RPBE//rev-vdW-DF2 predicts that the reaction Ti(N(CH3)2)Cl* → TiCl* + N(CH3)2* on Si/Ti-terminated C54-TiSi2(131) (axes a < b < c) (remark: this method puts whole depositions too far uphill) has a reaction energy for separately adsorbed reactants and products of 0.94 eV.
r²SCAN on r²SCAN+rVV10 geometries predicts that a Si atom (bonded to 2 H and 2 N, and to O of the surface) of intact adsorbed SiH2(NEt2)2 on hydroxylated monoclinic ZrO2(-111) surface (4.5 bridging OH/nm²) (surface coverage 0.75 nm⁻²) (remark: a bond of the surface opens) has a net Bader charge of the silicon atom in the ground state of 2.97 e, a final-state partial charge on Si from Bader analysis, including the charge of the core hole of 2.58 e and a ΔN_Bader of the adsorbate (core-hole state minus ground state, overestimates charge transfer) of 0.33.
r2SCAN meta-GGA predicts that carborundum [P63mc, hexagonal] (6H structure, (0001)[1-100] shear strain applied, other strain components free to relax) (remark: not checked against measurements; the crystal gives way abruptly) has an engineering shear strain γ at the ideal shear strength of 26.7 %.
r²SCAN+rVV10 predicts that Nd-doped polar orthorhombic ZrO2 (Pca2₁) with Nd on 6.25% of cation sites and charge-compensating vacancies on 1.56% of O sites (ε = 0% (biaxial), (111) film, Zr30Nd2O63 SQS supercell, uniform P reversal, spacer and polar layers trading places) has an average anion displacement during polarization switching, measured against the cations of 0.515 Å and a path-averaged dynamical charge of the anion of -1.97 e.
HSE06 on r²SCAN geometries gives P-site-doped AlP (F-43m) with 7.6×10²⁰ Te atoms per cm³ (3.12% of that sublattice) (periodically doped with neutral impurities, r2SCAN cell parameters from before doping, excluding SOC) (remark: this method missed its lab check) an electron optical effective mass of 0.393 m₀ and a bare plasma frequency ω_p of 1.63 eV.
harmonic transition-state theory on RPBE//rev-vdW-DF2 gives the reaction cyclo[C(CH)CHCHCHCH]* → CHCHCHCHCCH* on Ir(100) a log10 of the forward rate coefficient in s⁻¹ at 200 °C of 4.9, a log10 of the forward rate coefficient in s⁻¹ at 300 °C of 6.3, a log10 of the forward rate coefficient in s⁻¹ at 400 °C of 7.4 and a log10 k_b(300 °C) in s⁻¹, backward reaction of 3.1.
HSE06 on r²SCAN geometries predicts that an O atom (bonded to 1 In and 2 Ga at 1.83 to 2.29 Å) in amorphous indium gallium oxide with an atomic In:Ga ratio of 1:2 (quenched sample no. 7, free of defects) (remark: such values missed their lab check; a learned potential made the glass) has a C_Q(¹⁷O) of 6.46 MHz.
r2SCAN meta-GGA predicts that an O atom (bonded to 4 Zn at 1.93 to 1.96 Å) in amorphous Ga-Zn oxide (Ga:Zn = 1:5) (defect-free, quenched sample 6) (remark: such values missed their lab check; a learned potential made the glass; the sign means little, as η is near 1) has a C_Q(¹⁷O) of 1.40 MHz and an asymmetry parameter of the nuclear quadrupole interaction of 0.93.
rev-vdW-DF2//r²SCAN+rVV10 gives the reaction Li(en)* + F* → Li vacancy + LiF(en)(g) (en = ethylenediamine) at a top Li atom (originally bonded to 5 F) on LiF(100) (A = 1.18 nm² per surface cell) (remark: not checked against measurements) an energy required for desorption of the etch product of 3.11 eV.
HSE06 hybrid DFT gives the zinc-vacancy pair (Zn_In–V_In) in cubic diindium trioxide (on In bonded to 6 O at 2.18 Å on average and In bonded to 6 O at 2.19 Å on average, magnetization 3 μB per cell at charge +1 and 2 μB per cell at charge 0) (remark: the same atoms are lower as another defect; the spin is unsure; the carrier changes its orbital on the way; the host also self-traps holes; from an extrapolated curve; such barriers missed their lab check, and real ones can be far lower) a classical hole capture barrier at charge 0 from the configuration coordinate diagram of 0.00 eV.
HISS gives a threefold-coordinated Si with two O and one Si neighbours and an unpaired dangling bond, near the SiO2/Si(110) interface (1.4 Å into the amorphous SiO2 from interface 1, total charge 0, reaction: among the atoms of Si• + H2S, a step that breaks S-H and forms Si-H) (remark: one path at one site in one model; a more direct path may be much lower; the products have a lower arrangement; not checked against measurements) a reverse activation energy of 0.49 eV.
r²SCAN-D4//ωB97X-D3(BJ) gives gaseous VCl3(NiPr2)⁺ (singlet, cation of: trichloro(diisopropylamido)vanadium) (remark: the ion is at best metastable) a ΔE_elec(triplet − singlet) of 0.80 eV.
r²SCAN+rVV10 predicts that the reaction GaCH3(g) → GaCH3* (adsorption of a growth species) on clean AlAs(001)-c(4×4)β (1.28 nm² cell) (remark: not checked against measurements; a bond of the slab itself opens) has an E_ads (negative = bound) of -2.14 eV.
r²SCAN-D4/SMD//B3LYP-D4 gives Ti-N bond scission of Ti(NH2)3-NHTi(NH2)3 by HCl in water, as a cluster model of nitrogen-rich Ti nitride (1 M pre-complexed etchant, +3 explicit H2O, direct reaction, no adduct formed) (remark: this method missed its lab check; the metal has fewer neighbors than in many solids, so may react far more easily than its film; the metal may hold too few waters; ωB97M-V's barriers on metals are below measured ones; forms with a further bridge, which can be much lower, were left out) a largest free energy barrier at 25 °C measured from the reactants or any preceding minimum of 64.7 kJ mol⁻¹ and a log10(k_Eyring/s⁻¹) per bond at 25 °C with 1 mol/L pre-associated etchant of 1.5.
r²SCAN+rVV10 predicts that rocksalt MgO with 1 Al_Mg and 1 N_O per 16 f.u. (space group I4mm, lowest-energy configuration sampled, fully relaxed at zero pressure) (remark: not checked against measurements) has an effective number of nearest neighbors around Al of 5.9, a maximum aluminum offset with respect to its site in the ideal structure of 0.08 Å, a maximum oxygen offset with respect to its site in the ideal structure of 0.15 Å and a maximum nitrogen offset with respect to its site in the ideal structure of 0.11 Å.
a mean-field microkinetic model on optB88-vdW//rev-vdW-DF2 (worse than guessing on published processes) predicts that thermal ALD of TiSi on Si-terminated TiSi(210) (axes b < c < a) from Ti(N(CH3)2)4, then SiH4 (doses: 10 Pa for 2 s then 100 Pa for 10 s, with 5 s purges) (remark: this model missed its lab check; growth from the precursor alone may be false; the model has no sink for the precursor's carbon, so any that stays limits growth; saturation is unsure, as dense layers rebuild the surface; no growth of TiSi, with solid C favoured; that may be false, as this functional puts deposition too far uphill; the precursor alone deposits more if its residues can form a compound) has a net Si GPC at 400 °C of 0.00 atoms/nm² and a net Ti GPC at 400 °C of 0.00 atoms/nm².
r2SCAN meta-GGA gives substitutional nitrogen (N_O) near the interface in an amorphous Al2O3-on-InGaZn4O7 stack, both layers amorphous (2.3 Å from interface 1 in a-Al2O3, coordinated by 4 Al) (remark: one site in one model; a metastable level in HSE06; includes a wider rearrangement of the stack; not converged with the cell's size; its depth differs with its charge; the same calculation in HSE06 missed its lab check) a +3/+2 CTL referenced to the VBM of amorphous InGaZn4O7 of 1.20 eV.
RPBE ΔSCF on r²SCAN+rVV10 geometries gives a surface Ni atom (bonded to 5 Si, and to Zn of the adsorbate; 0.1 Å below the adsorbate-free surface's top heavy atom) beside intact adsorbed ZnEt2 on bare (010) surface of NiSi (space group Pnma, b < a and b < c) (surface coverage 0.44 nm⁻²) (remark: its lab check passed, but had no case like this; the thin slab distorts; the surface is metastable, as it has a lower form; at best metastable, as a reacted form is lower) a binding energy offset of the nickel 2p3/2 photoemission peak from the substrate's own peak of -0.71 eV.
rev-vdW-DF2 predicts that an ordered monolayer of the carboxylic acid C5H10O2 (R-COOH → RCOO* + ½ H2, R = butyl) on bare (110) surface of RuAl (packing density 3.99 molecules/nm², 1 per supercell) (remark: this kind of calculation missed its lab check; r2SCAN+rVV10's magnetism here may be an artefact) has a monolayer thickness d between the uppermost atoms of the uncoated substrate and of the molecules, neglecting H of 6.6 Å.
transition-state theory on RPBE with r²SCAN+rVV10's prefactor gives an individual F atom on the (111) surface of Au (remark: the same calculation in r2SCAN+rVV10 missed its lab check on barriers) a jump rate per path along the easiest diffusion direction at 25 °C of 1.4e+11 s⁻¹.
r²SCAN+rVV10 gives interstitially incorporated H close to where an amorphous Al2O3 film meets a single layer of MoS2 (d = 2.4 Å from interface 1 into a-Al2O3, bonding: 1 O (q = +1), 1 H (q = -1)) (remark: one site in one model; one charge is only metastable; the defect moves or rebonds away from this site; its depth differs with its charge; the same calculation in HSE06 missed its lab check) an energy separation from the monolayer MoS2 VBM up to the (+1/-1) transition level of 2.33 eV.
r2SCAN meta-GGA predicts that the lutetium-copper pair (Lu_Hf–Cu_i) in m-hafnium(IV) oxide (net charge -2 e) (remark: such values missed their lab check) has an initial-state contribution to the O 1s XPS binding-energy shift from the pristine crystal, averaged over 2 atoms 3.2 Å from the defect centre of -0.39 eV, an initial-state O 1s core-level shift ΔE_B with respect to the perfect crystal for the atom at 3.3 Å from the defect centre of -0.46 eV, an initial-state O 1s core-level shift ΔE_B with respect to the perfect crystal for the atom at 3.5 Å from the defect centre of -0.45 eV, an initial-state O 1s core-level shift ΔE_B with respect to the perfect crystal for the atom at 4.1 Å from the defect centre of -0.65 eV and an initial-state O 1s core-level shift ΔE_B with respect to the perfect crystal for the atom at 5.5 Å from the defect centre of -0.57 eV.
r²SCAN with HSE06 band edges gives interstitial As in PbZrO3 [Pbam] (remark: a lower state may be missing; an unsure finite-size correction; such peaks were too low in GaN) a luminescence peak if a centre of charge +5 captures an electron radiatively of 1.16 eV.
HSE06 on r²SCAN+rVV10 geometries gives w-Zn0.67Mg0.33O with 4.17% Ce and 4.17% compensating vacancies on the cation sublattice (cell relaxed to zero stress, single Zn28Mg16Ce2O48 SQS, lowest-energy polarization inversion path found with no imposed uniformity, 48 f.u.) (remark: not checked against measurements) a polarisation switching barrier of 36.7 meV per formula unit.